Simulation summary

Sn₂H₂Cl₄ [P2₁/c] by evGW0@r2SCAN -> calculated smallest direct gap 5.892 eV
VMnCoNi [Pmmm] by GGA-PBEsol (remark: doubtful) -> elastic Debye temperature 570.4 K